Computed values

crystal, space group, functional, V/N [A^3/atom]
CaPbSe2, #123, MACE-MPA-0 (machine-learned potential), 28.6
Ba2Bi2O2TeS2, #12, PBEsol, 26.3
In2Ga2N3Sb, #160, PET-OMAD-S (machine-learned potential), 17.0
HfNbV4, #216, HSE12s, 15.3